Crystal & Space group & Method & Result \\
\hline
BK3N2 & Pnnm & HSE06 hybrid DFT & computed band gap 2.98 eV \\
Al5Zr19N24 & P3m1 & r2SCAN meta-GGA & least plasma energy over polarisations 0.01 eV; share of sunlight that a flat surface absorbs 16 %; plasmonic quality −ε1/ε2 at 800 nm 8.17; reflectance at 800 nm 95 %; transmittance of daylight through a film 10 nm thick 75 %; contrast of the reflectance between polarisations at 800 nm 2 points \\